Computed values

jacutingaite (HgPt2Se3); r2SCAN; net magnetization: 0.00 μB per atom
tetragonal gadolinium monoxide (space group P4/mmm, no. 123); r2SCAN; ρ_calc: 6.78 g/cc; cohesive energy (E_coh): 6.29 eV/atom; density of states at the Fermi energy: 0.241 per eV per atom
trigonal Fe2K5Ni4O16 (space group P-3m1, no. 164); r2SCAN (remark: the magnetic order is undecided); net magnetization: 0.04 μB per atom
monoclinic AlCuGaN4P (space group Pc, no. 7); r2SCAN; volume: 10.3 Å3/atom
Ni5SnF12 (space group I41md); r2SCAN+U; volume: 12.3 Å3/atom
monoclinic C4Ga5 (space group P2_1, no. 4); r2SCAN; net magnetization: 0.00 μB per atom
monoclinic Ge2Mo3 (space group C2/m, no. 12); r2SCAN; ρ_calc: 9.42 g/cc; E_compound − E_competing phases: 196 meV per atom; cohesive energy (E_coh): 4.89 eV/atom; density of states at the Fermi energy: 0.80 per eV per atom
tetragonal AgAs4GaGe2 (space group I-4, no. 82), start: HSE06; G0W0@HSE06 with spin-orbit coupling; classification margin from one-shot GW: 0.13 eV; signed inversion gap at the G0W0 level (negative when bands are inverted): 0.13 eV
triclinic BiO5Sc2 (space group P1, no. 1); the learned potential PET-MAD, at its own relaxed structure and not DFT's; V_0 (MLIP-relaxed structure): 12.90 Å3/atom; E_f (MLIP energies, MLIP-relaxed geometries): -2.755 eV/atom; formation energy with respect to competing phases, with relaxations and energies from the same ML interatomic potential: 79 meV per atom
tetragonal BaOTi (space group I4/mmm, no. 139); r2SCAN; formation energy: -1.74 eV/atom
cubic barium bismuthate (space group Fm-3m, no. 225); HSE06; computed smallest direct band-gap energy E_g,dir: 1.69 eV
marcasite-type manganese diantimonide; r2SCAN; computed E_gap: 0.00 eV
monoclinic Nb2O7Se (space group Cc, no. 9), no spin; r2SCAN+rVV10; formation energy: -2.23 eV/atom
Mo2O3 (space group R-3c), (10-17) surface; r2SCAN; E_surf: 2.21 J m-2
orthorhombic Ca3S5Zn2 (space group Pmn2_1, no. 31); r2SCAN; formation energy: -1.84 eV/atom
monoclinic zirconium fluoride (space group P2_1/c, no. 14); r2SCAN; formation energy: -4.04 eV/atom; vs experimental value: ZrF4 (α): formation enthalpy = -3.9618 eV/atom (298 K)
Eu3Cu2Se4 (space group R-3m); r2SCAN (remark: the magnetic order is undecided); site magnetic moment (max.): 6.85 μB; J_s: 1.13 T; modulus of the electron spin polarization P(E_F): 100 %; ferromagnetic stabilization energy relative to the lowest competing magnetic order: 0.0 meV per magnetic atom
monoclinic NiW3 (space group P2_1/m, no. 11); r2SCAN; formation energy: 0.02 eV/atom
orthorhombic CaN3NbSn (space group Pbcn, no. 60), no spin; r2SCAN; formation energy: -0.90 eV/atom
MgPo (space group F-43m); r2SCAN+rVV10; bulk modulus B: 33 GPa
monoclinic HfIrO6Pt (space group P2_1/c, no. 14); r2SCAN; ρ_calc: 11.08 g/cc; cohesive energy (E_coh): 5.77 eV/atom; density of states at the Fermi energy: 0.143 per eV per atom
monoclinic MoO3Sn (space group P2_1/c, no. 14); r2SCAN+rVV10; ρ_calc: 6.18 g/cc; E_compound − E_competing phases: 27 meV per atom; cohesive energy (E_coh): 5.46 eV/atom; density of states at the Fermi energy: 0.09 per eV per atom
orthorhombic B4CoTa3 (space group Pmmn, no. 59); r2SCAN; ρ_calc: 12.91 g/cc; E_compound − E_competing phases: 43 meV per atom; cohesive energy (E_coh): 7.38 eV/atom; density of states at the Fermi energy: 0.26 per eV per atom
tetragonal GaGe2Mn2Zn (space group P4mm, no. 99); r2SCAN; site magnetic moment (max.): 3.42 μB; J_s: 0.80 T; modulus of the electron spin polarization P(E_F): 2 %; ferromagnetic stabilization energy relative to the lowest competing magnetic order: 18 meV per magnetic atom